| formula | space group | functional | remark | BaSrTi2O6–BaSrHf2O6 mixing energy (P4/mmm endmembers as reference) [meV per atom] |
|---|---|---|---|---|
| Ba1 Hf1 O6 Sr1 Ti1 | Pmmm, no. 47 | revPBE | doubtful: it includes the strain energy of another functional's geometry | 12.60 |